* reaction C2* → 2 C* on η2-CuAl(001): non-spin-polarized r²SCAN+rVV10//rev-vdW-DF2 (remark: the same calculation in rev-vdW-DF2 missed its lab check; these minima needn't be the lowest) intrinsic forward barrier from the minimum immediately before the transition state 2.741 eV, ETS − E(local minimum just after the TS) 1.977 eV
* the reaction Al(C2H5)2F* → Al(C2H5)2* + F* on RuAl(110): non-spin-polarized r²SCAN+rVV10//rev-vdW-DF2 (remark: the same calculation in rev-vdW-DF2 missed its lab check; these minima needn't be the lowest) intrinsic forward barrier from the minimum immediately before the transition state 0.437 eV, ETS − E(local minimum just after the TS) 0.033 eV